{"compound": "RhVO4", "space_group": "Cmcm", "system": "Si on V's site", "method": "r²SCAN, against HSE06's band edges", "EA − EV [eV]": 0.48, "distance of the deepest charge transition level from the closer band edge [eV]": 0.48}
{"compound": "Rb3TlNb4N8", "space_group": "P212121", "system": "Zr on Nb's site", "method": "r²SCAN, against HSE06's band edges", "EA − EV [eV]": 0.32, "distance of the deepest charge transition level from the closer band edge [eV]": 0.32, "classical energy barrier to non-radiative capture at the defect [eV]": 2.16}
{"compound": "PbTiO3", "space_group": "R3m", "system": "Al on Ti's site", "method": "r²SCAN, against HSE06's band edges", "EA − EV [eV]": 0.04, "distance of the deepest charge transition level from the closer band edge [eV]": 0.04}
{"compound": "Mg2RhTaO6", "space_group": "No. 146", "system": "Li(Mg) defect", "method": "r²SCAN, against HSE06's band edges", "EA − EV [eV]": 0.98, "distance of the deepest charge transition level from the closer band edge [eV]": 0.98}